First-principles data

formula  symmetry  case  method  result
Fe<sub>2</sub>La<sub>2</sub>O<sub>3</sub>S<sub>2</sub>  I4/mmm, #139  -  PBEsol  net moment 0.74 μB/atom
Ga<sub>4</sub>ScTi<sub>2</sub>  I4/mmm, #139  neutral Ga on the Sc site, 28-atom simulation cell  PBEsol  density of states within about 0.4 eV of the Fermi level 0.759 states/eV per atom
KFeMo2O8  P-3m1  neutral K interstitial, 36-atom cell  PBEsol+DMFT  largest lasting moment of a d shell in the paramagnet 4.651 μB; largest instantaneous moment of a d shell 4.687 μB
HfSe<sub>7</sub>Te<sub>3</sub>Zr<sub>4</sub>  P3m1, #156  -  HSE03  density of states within about 0.4 eV of the Fermi level 0.163 states/eV per atom